With r²SCAN+rVV10, we obtain for the reaction Mo(CO)6 → Mo(CO)5* + CO* at a full inhibitor layer of ethanethiol (bound by EtSH → C2H5S* + ½ H2; 5.0 per nm²) on clean (100)-oriented TiN surface (1.78 nm² cell) a reacting Mo···C separation at the transition state of 3.53 angstrom and a reacting C···Ti separation at the transition state of 2.48 angstrom.